Calculated properties

- As2 Cd1 O7 Zn1 (Cc): r²SCAN+rVV10 (remark: doubtful: the cell and its end members may not have kept one structure) energy of mixing from Zn2As2O7 and Cd2As2O7 in the C2/c structure 7.752 meV/atom